1. YCrBr$_6$ (No. 5): r2SCAN+U+rVV10 opposite-spin valence band edge below the VBM 0.08 eV, energy of the other spin channel's band edge above the conduction band minimum 1.41 eV
2. RbNaSeO$_4$ (No. 173): r²SCAN valence-band separation E$_{v1}$ − E$_{v2}$ 0.00 eV